Cs2K4Pd3C6 (No. 12)
functional: r²SCAN
formation energy: -0.06 eV per atom

KTmS2 (No. 166)
functional: r2SCAN+rVV10
formation energy: -2.21 eV per atom